First-principles data

Task: estimate the r2SCAN result for a Ge vacancy near the interface of SiO2 on relaxed Si0.75Ge0.25(001) (7.9 Å into the Si0.75Ge0.25 from interface 1, at a site bonded to 1 Ge + 3 Si) (remark: one site in one model; the same calculation in HSE06 missed its lab check).
Answer: defect transition level (0/-1) above EV of Si0.75Ge0.25 0.22 eV

Q: What does HSE06 give for a Si vacancy with added H near the interface of HfO2/SiO2 on Si0.75Ge0.25(001) strained to Si (3.1 Å into the Si0.75Ge0.25 from interface 1, the upper (001) face of Si0.75Ge0.25 against SiO2) (remark: one site in one model; one charge is only metastable; an unsure charge correction; this method missed its lab check)?
A: The defect transition level (+1/-4) above EV of Si0.75Ge0.25 is -0.25 eV, the defect transition level (-2/-3) above EV of Si0.75Ge0.25 is -2.33 eV and the defect transition level (-3/-4) above EV of Si0.75Ge0.25 is -0.49 eV.